Task: estimate the transition-state theory on r2SCAN+rVV10 result for the etch step (*Ge)3GeBr + HF(g) → (*Ge)2GeBrF + *GeH (HF breaking the Ge-Ge back bond) on Ge(111), with one H on each top Ge atom (1.25 nm² cell) (remark: this method missed its lab check on barriers).
Answer: log10 of the pseudo-first-order rate constant in s⁻¹ per free site, from the gas at 1 Torr and 25 °C -28.2, log10 of the pseudo-first-order rate constant in s⁻¹ per free site, from the gas at 1 Torr and 250 °C -14.8, log10 of the pseudo-first-order rate constant in s⁻¹ per free site, from the gas at 1 Torr and 600 °C -7.5, common logarithm of the elementary-step rate constant in s⁻¹ at 25 °C, referenced to the adsorbed state -23.3, common logarithm of the elementary-step rate constant in s⁻¹ at 250 °C, referenced to the adsorbed state -8.1 and common logarithm of the elementary-step rate constant in s⁻¹ at 600 °C, referenced to the adsorbed state -0.1

Task: estimate the transition-state theory on HSE06-D3(BJ)//r2SCAN+rVV10 result for the etch step CF4(g) → CF3 (on 1 O) + F (on 1 Ge) (CF4 breaking its C-F bond) on adsorbate-free rutile GeO2(110) (A_cell = 1.07 nm²) (remark: not checked against measurements; sensitive to the slab's thickness).
Answer: common logarithm of the rate in s⁻¹ per empty site for crossing the barrier from the gas at 1 Torr and 25 °C -30.6, common logarithm of the rate in s⁻¹ per empty site for crossing the barrier from the gas at 1 Torr and 250 °C -16.6, common logarithm of the rate in s⁻¹ per empty site for crossing the barrier from the gas at 1 Torr and 600 °C -9.0, decadic logarithm of the barrier-crossing rate constant in s⁻¹ from the adsorbed state at 25 °C -24.4, decadic logarithm of the barrier-crossing rate constant in s⁻¹ from the adsorbed state at 250 °C -8.8 and decadic logarithm of the barrier-crossing rate constant in s⁻¹ from the adsorbed state at 600 °C -0.5

Q: What does transition-state theory on HSE06-D3(BJ)//r2SCAN+rVV10 give for the etch step (*O)3Si(OSi(CH3)3) + H2O(g) → (*O)3Si(OH) + Si(CH3)3(OH)(g) (H2O replacing OSi(CH3)3) on silylated a-SiO2 (OSiMe3: 2.1 nm⁻², OH: 2.1 nm⁻²) (Si site with initial Si-O bond lengths of 1.59, 1.61, 1.65 and 1.65 Å, cleavage of the 1.59 Å bond, 1.45 nm² surface cell) (remark: r2SCAN+rVV10 missed its lab check on barriers; one patch of a glass that a learned potential made; one site of one small amorphous model)?
A: The common logarithm of the rate in s⁻¹ per empty site for crossing the barrier from the gas at 1 Torr and 25 °C is -13.8, the common logarithm of the rate in s⁻¹ per empty site for crossing the barrier from the gas at 1 Torr and 250 °C is -7.1, the common logarithm of the rate in s⁻¹ per empty site for crossing the barrier from the gas at 1 Torr and 600 °C is -3.4, the decadic logarithm of the barrier-crossing rate constant in s⁻¹ from the adsorbed state at 25 °C is -8.4, the decadic logarithm of the barrier-crossing rate constant in s⁻¹ from the adsorbed state at 250 °C is 0.1 and the decadic logarithm of the barrier-crossing rate constant in s⁻¹ from the adsorbed state at 600 °C is 4.6.

Q: What does transition-state theory on HSE06-D3(BJ)//r2SCAN+rVV10 give for the reaction N-H* + InMe3 → N-InMe2* + CH4 (first ligand exchange) on amorphous Si3N4 with 4.3 NH2 and 4.3 NH per nm² (1.16 nm² cell) (remark: r2SCAN+rVV10 missed its lab check on barriers; its edge-sharing tetrahedra may be unusually reactive; one patch of a glass that a learned potential made)?
A: The log_10 r for barrier crossing from the gas phase (r in s⁻¹ per unoccupied site, p = 1 Torr, T = 300 °C) is 2.0, the log_10 r for barrier crossing from the gas phase (r in s⁻¹ per unoccupied site, p = 1 Torr, T = 400 °C) is 1.8, the decadic logarithm of the unimolecular rate constant (s⁻¹) for reaction of the adsorbed complex at 100 °C is -2.2, the decadic logarithm of the unimolecular rate constant (s⁻¹) for reaction of the adsorbed complex at 200 °C is 1.1, the decadic logarithm of the unimolecular rate constant (s⁻¹) for reaction of the adsorbed complex at 300 °C is 3.2 and the decadic logarithm of the unimolecular rate constant (s⁻¹) for reaction of the adsorbed complex at 400 °C is 4.7.

Q: What does transition-state theory on HSE06-D3(BJ)//r2SCAN+rVV10 give for the etch step CCl4(g) → CCl3 (near the surface, with no covalent bond to it) + Cl (on 1 Zn), where the CCl3 is held as a cation (CCl4 breaking its C-Cl bond) on clean zb ZnS(110) slab (1.22 nm² slab cell) (remark: not checked against measurements; the saddle may be that of another motion)?
A: The log10 of the pseudo-first-order rate constant in s⁻¹ per free site, from the gas at 1 Torr and 25 °C is -10.5, the log10 of the pseudo-first-order rate constant in s⁻¹ per free site, from the gas at 1 Torr and 250 °C is -4.9, the log10 of the pseudo-first-order rate constant in s⁻¹ per free site, from the gas at 1 Torr and 600 °C is -1.8, the common logarithm of the elementary-step rate constant in s⁻¹ at 25 °C, referenced to the adsorbed state is -8.4, the common logarithm of the elementary-step rate constant in s⁻¹ at 250 °C, referenced to the adsorbed state is 0.9 and the common logarithm of the elementary-step rate constant in s⁻¹ at 600 °C, referenced to the adsorbed state is 5.8.

Task: estimate the transition-state theory on rev-vdW-DF2//r2SCAN+rVV10 result for the reaction Si3H8(g) → SiH(SiH3)2* + H* (dissociative adsorption) at two neighbouring atoms of a step's edge (bare Si and bare Si) on otherwise hydrogen-covered silicon (001)-(2×1) surface with SB steps in the nonrebonded configuration (in-plane supercell area 4.73 nm²) (remark: r2SCAN+rVV10 missed its lab check on barriers; a spin crossing wasn't calculated; its electronic state is in doubt).
Answer: lg(r/s⁻¹) per free surface site, gas → TS, 1 Torr, 400 °C 2.1, lg(r/s⁻¹) per free surface site, gas → TS, 1 Torr, 600 °C 2.1, lg(r/s⁻¹) per free surface site, gas → TS, 1 Torr, 800 °C 2.2, lg(r/s⁻¹) per free surface site, gas → TS, 1 Torr, 1000 °C 2.3, log k (base 10, s⁻¹) referenced to the adsorbed state, T = 400 °C 10.4 and log k (base 10, s⁻¹) referenced to the adsorbed state, T = 600 °C 11.0

Task: estimate the transition-state theory on RPBE//r2SCAN+rVV10 result for the etch step CH3F(g) → CH3 (on 3 Re) + F (on 3 Re) (CH3F breaking its C-F bond) on bare Re(0001) (1.05 nm² cell) (remark: not checked against measurements).
Answer: log10 of the pseudo-first-order rate constant in s⁻¹ per free site, from the gas at 1 Torr and 25 °C -19.0, log10 of the pseudo-first-order rate constant in s⁻¹ per free site, from the gas at 1 Torr and 250 °C -9.2 and log10 of the pseudo-first-order rate constant in s⁻¹ per free site, from the gas at 1 Torr and 600 °C -3.7

Task: estimate the transition-state theory on RPBE//r2SCAN+rVV10 result for the reaction Si3H8(g) → SiH(SiH3)2* + H* (dissociative adsorption; SiH(SiH3)2 goes to the Ge atom and H to the Sn atom) at the two atoms of one dimer (bare Ge and bare Sn) on otherwise H-covered Ge(001)-2×1 (2.56 nm² cell) (remark: r2SCAN+rVV10 missed its lab check on barriers; a lower path may exist).
Answer: lg(r/s⁻¹) per free surface site, gas → TS, 1 Torr, 300 °C -9.4, lg(r/s⁻¹) per free surface site, gas → TS, 1 Torr, 400 °C -7.8 and lg(r/s⁻¹) per free surface site, gas → TS, 1 Torr, 500 °C -6.7

Task: estimate the transition-state theory on HSE06-D3(BJ)//r2SCAN+rVV10 result for the reaction AsH3(g) + Cl* → AsH2* + HCl(g) (exchange with a surface group; the molecule's H atom bonds to the surface group's Cl atom, and the rest of the molecule stays on the surface) at a surface Ga atom on otherwise clean GaP(001) with the 2×4 mixed-dimer reconstruction (with H bonded to a neighboring P, cell area 2.36 nm²) (remark: not checked against measurements; the barrier may be largely the molecule's release from another site; the products lie above the transition state).
Answer: log_10 r for barrier crossing from the gas phase (r in s⁻¹ per unoccupied site, p = 1 Torr, T = 400 °C) -0.1, log_10 r for barrier crossing from the gas phase (r in s⁻¹ per unoccupied site, p = 1 Torr, T = 550 °C) 0.4, log_10 r for barrier crossing from the gas phase (r in s⁻¹ per unoccupied site, p = 1 Torr, T = 700 °C) 0.7, decadic logarithm of the unimolecular rate constant (s⁻¹) for reaction of the adsorbed complex at 400 °C 2.9, decadic logarithm of the unimolecular rate constant (s⁻¹) for reaction of the adsorbed complex at 550 °C 4.6 and decadic logarithm of the unimolecular rate constant (s⁻¹) for reaction of the adsorbed complex at 700 °C 5.7

Q: What does transition-state theory on HSE06-D3(BJ)//r2SCAN+rVV10 give for the reaction O-H* + SiH2Me2 → O-SiHMe2* + H2 (first ligand exchange) on hydroxylated m-HfO2(-111) (2.3 terminal OH nm⁻², 2.3 bridging OH nm⁻²) (A_cell = 1.31 nm²) (remark: r2SCAN+rVV10 missed its lab check on barriers; a higher saddle may lie on the way; other bonds change too)?
A: The log_10 r for barrier crossing from the gas phase (r in s⁻¹ per unoccupied site, p = 1 Torr, T = 100 °C) is 0.9, the log_10 r for barrier crossing from the gas phase (r in s⁻¹ per unoccupied site, p = 1 Torr, T = 200 °C) is 0.9, the log_10 r for barrier crossing from the gas phase (r in s⁻¹ per unoccupied site, p = 1 Torr, T = 300 °C) is 0.9, the log_10 r for barrier crossing from the gas phase (r in s⁻¹ per unoccupied site, p = 1 Torr, T = 400 °C) is 1.0, the decadic logarithm of the unimolecular rate constant (s⁻¹) for reaction of the adsorbed complex at 100 °C is 2.0 and the decadic logarithm of the unimolecular rate constant (s⁻¹) for reaction of the adsorbed complex at 200 °C is 4.3.

Q: What does transition-state theory on rev-vdW-DF2//r2SCAN+rVV10 give for the etch step (*Si)2GeCl2 + HCl(g) → (*Si)GeCl3 + *SiH (HCl breaking the Ge-Si back bond; once the site has reacted with 1 HCl) on Si0.5Ge0.5(100)-(2×1), with one Cl on each dimer atom (at the Ge that starts bonded to Cl at 2.17, Cl at 2.19, Si at 2.41 and Si at 2.43 Å, whose 2.43 Å bond breaks, 1.22 nm² cell) (remark: r2SCAN+rVV10 missed its lab check on barriers; includes the strain of a crowded layer; one random arrangement of the alloy)?
A: The common logarithm of the rate in s⁻¹ per empty site for crossing the barrier from the gas at 1 Torr and 25 °C is -20.5, the common logarithm of the rate in s⁻¹ per empty site for crossing the barrier from the gas at 1 Torr and 250 °C is -10.5, the common logarithm of the rate in s⁻¹ per empty site for crossing the barrier from the gas at 1 Torr and 600 °C is -5.1, the decadic logarithm of the barrier-crossing rate constant in s⁻¹ from the adsorbed state at 25 °C is -14.6 and the decadic logarithm of the barrier-crossing rate constant in s⁻¹ from the adsorbed state at 250 °C is -3.6.

Q: What does transition-state theory on ωB97M-V//r2SCAN+rVV10 give for the ligand transfer F* + SOCl2 → Cl* + SOFCl, which hands Cl to a top Hf atom (originally bonded to 6 F) on HfF4 in the amorphous phase (1.39 nm² slab cell) (remark: r2SCAN+rVV10 missed its lab check on barriers; a lower path may exist; one site of one small amorphous model; the barrier may be largely the molecule's release from another site; the products lie above the transition state)?
A: The log10 of the pseudo-first-order rate constant in s⁻¹ per free site, from the gas at 1 Torr and 150 °C is 1.8, the log10 of the pseudo-first-order rate constant in s⁻¹ per free site, from the gas at 1 Torr and 250 °C is 1.5, the log10 of the pseudo-first-order rate constant in s⁻¹ per free site, from the gas at 1 Torr and 350 °C is 1.3, the common logarithm of the elementary-step rate constant in s⁻¹ at 150 °C, referenced to the adsorbed state is 2.5, the common logarithm of the elementary-step rate constant in s⁻¹ at 250 °C, referenced to the adsorbed state is 4.4 and the common logarithm of the elementary-step rate constant in s⁻¹ at 350 °C, referenced to the adsorbed state is 5.7.

Task: estimate the transition-state theory on HSE06-D3(BJ)//r2SCAN+rVV10 result for the reaction O-InMe2* + H2O2 → O-InMe(OMe)* + H2O (oxidant's insertion; following O-H* + InMe3 → O-InMe2* + CH4; the grafted In is bonded to one O and one OH of the surface) on bixbyite In2O3(111) with a bridging hydroxyl coverage of 3.4 OH/nm² (in-plane supercell area 1.78 nm²) (remark: not checked against measurements; a higher saddle may lie on the way; a lower path may exist; other bonds change too; the barrier may be largely the molecule's release from another site).
Answer: lg(r/s⁻¹) per free surface site, gas → TS, 1 Torr, 300 °C -3.5, lg(r/s⁻¹) per free surface site, gas → TS, 1 Torr, 400 °C -2.9, log k (base 10, s⁻¹) referenced to the adsorbed state, T = 100 °C -11.7, log k (base 10, s⁻¹) referenced to the adsorbed state, T = 200 °C -6.5, log k (base 10, s⁻¹) referenced to the adsorbed state, T = 300 °C -3.2 and log k (base 10, s⁻¹) referenced to the adsorbed state, T = 400 °C -0.8

Q: What does transition-state theory on RPBE//r2SCAN+rVV10 give for the etch step (*C)2(*CF)CF + F(g) → (*C)2CF2 + *CF• (F• breaking the C-C dimer bond) on dimerized diamond(100)-(2×1) surface with a full monolayer of F, one per dimer atom (1.01 nm² slab cell) (remark: r2SCAN+rVV10 missed its lab check on barriers; semilocal DFT tends to lower or remove radicals' barriers)?
A: The log10 of the pseudo-first-order rate constant in s⁻¹ per free site, from the gas at 1 Torr and 25 °C is -45.9, the log10 of the pseudo-first-order rate constant in s⁻¹ per free site, from the gas at 1 Torr and 250 °C is -24.6 and the log10 of the pseudo-first-order rate constant in s⁻¹ per free site, from the gas at 1 Torr and 600 °C is -13.2.

Q: What does transition-state theory on ωB97M-V//r2SCAN+rVV10 give for the reaction PH3(g) + Cl* → PH2* + HCl(g) (exchange with a surface group; the molecule's H atom bonds to the surface group's Cl atom, and the rest of the molecule stays on the surface) at a surface In atom on otherwise adsorbate-free InSb(110) surface (neighbouring Sb site occupied by H, cell area 1.80 nm²) (remark: not checked against measurements; the barrier may be largely the molecule's release from another site; the products lie above the transition state; the saddle may be that of another motion)?
A: The lg(r/s⁻¹) per free surface site, gas → TS, 1 Torr, 300 °C is -1.4, the lg(r/s⁻¹) per free surface site, gas → TS, 1 Torr, 400 °C is -0.7, the lg(r/s⁻¹) per free surface site, gas → TS, 1 Torr, 500 °C is -0.1, the log k (base 10, s⁻¹) referenced to the adsorbed state, T = 300 °C is 1.7, the log k (base 10, s⁻¹) referenced to the adsorbed state, T = 400 °C is 3.4 and the log k (base 10, s⁻¹) referenced to the adsorbed state, T = 500 °C is 4.7.

Q: What does transition-state theory on ωB97M-V//r2SCAN+rVV10 give for the ligand transfer F* + SiBr(CH3)3 → Br* + SiF(CH3)3, which hands Br to a top La atom (originally bonded to 9 F) on (0001)-oriented LaF3 surface (1.33 nm² slab cell) (remark: r2SCAN+rVV10 missed its lab check on barriers)?
A: The log10 of the pseudo-first-order rate constant in s⁻¹ per free site, from the gas at 1 Torr and 150 °C is -1.7, the log10 of the pseudo-first-order rate constant in s⁻¹ per free site, from the gas at 1 Torr and 250 °C is -1.5, the log10 of the pseudo-first-order rate constant in s⁻¹ per free site, from the gas at 1 Torr and 350 °C is -1.2, the common logarithm of the elementary-step rate constant in s⁻¹ at 150 °C, referenced to the adsorbed state is 3.0, the common logarithm of the elementary-step rate constant in s⁻¹ at 250 °C, referenced to the adsorbed state is 4.6 and the common logarithm of the elementary-step rate constant in s⁻¹ at 350 °C, referenced to the adsorbed state is 5.6.